ZrCuGe₂ (P4/nmm), (112) slab
functional: RPBE
remark: on (112), C next to Cu, O to Cu and Zr
DFT-RPBE energy of side-by-side CO₂ dissociation products: 0.04 eV

Mn2Ga2S5 (P-3m1)
functional: r²SCAN+U+rVV10
formation enthalpy: -1.0 eV per atom

Ag₄In₃Sb(SeO₄)₈ (C2/m), (101̄) slab
functional: r2SCAN
surface energy γ: 0.3 J m-2

Ta₅Re₃ (P4/mmm)
functional: r²SCAN+rVV10
ρ_calc: 18.43 g/cm^3
energy relative to competing phases: 0 meV atom⁻¹
cohesive energy (E_coh): 8.65 eV per atom
Fermi-level density of states: 0.27 per eV per atom

La₂TeI₂ (R3̄m)
functional: r²SCAN+rVV10
mean atomic volume: 39 Å^3/atom

Y3IrO6 (R-3), N on O's site
functional: r²SCAN, against HSE06's band edges
donor level below the CBM: 2.81 eV
ionization energy of the deepest defect level, measured from the nearer band edge: 1.57 eV
dopant acceptor level above the VBM: 1.57 eV

Ba₂ZnTeO₆ (Fm3̄m), (100) slab
functional: PBEsol
surface energy γ: 1.1 J m-2

Ti₂GaAl (P4/mmm), (221) slab
functional: r2SCAN
surface energy γ: 2.0 J m-2

Ag₁₆CuHg₈Sn₇Se₈S₂₄ (Cm)
functional: r²SCAN+rVV10
incompressibility: 50 GPa

BiTeO₄ (Cc)
functional: r2SCAN
energy of the self-trapped electron level below the conduction band edge: 2.11 eV
E_ST (electron): 0.72 eV
electron self-trapping energy at a metal or metalloid site: 0.72 eV

Nb₅Ga (Cmmm)
functional: r2SCAN
ρ_calc: 8.46 g/cm^3
energy relative to competing phases: 38 meV atom⁻¹
cohesive energy (E_coh): 5.98 eV per atom
Fermi-level density of states: 0.85 per eV per atom

Sr₄Ti₃O₁₀ (I4/mmm)
functional: a search for hops corrected in HSE06 (with a learned potential, which alone relaxed some or all structures)
HSE06 migration barrier of interstitial Cu along the lowest-energy path: 0.19 eV

TaReAs (Pnma)
functional: r2SCAN
ρ_calc: 15.56 g/cm^3
energy relative to competing phases: 343 meV atom⁻¹
cohesive energy (E_coh): 6.22 eV per atom
Fermi-level density of states: 0.46 per eV per atom

manganese bismuth telluride (R3̄m)
functional: r²SCAN+rVV10
magnetic moment: 0.0 Bohr magnetons per atom

LaMg₆Ga₂ (P4/mmm), (113) slab
functional: r2SCAN
surface energy γ: 0.9 J m-2

Y₂FeSbO₇ (Imma)
functional: r2SCAN
largest atom-resolved magnetic moment: 3.91 Bohr magnetons
saturation magnetic polarisation J_s: 0.00 T
ferromagnetic stabilization energy relative to the lowest competing magnetic order: -92 meV per magnetic atom